| Formula | Symmetry | Method | Formation enthalpy [eV/atom] |
|---|---|---|---|
| Ba$_3$Fe$_2$O$_6$ | Imm2, orthorhombic | r2SCAN+U | -2.40 |
| Sr$_2$LaCu$_6$ | P6/mmm, hexagonal | r2SCAN | -0.07 |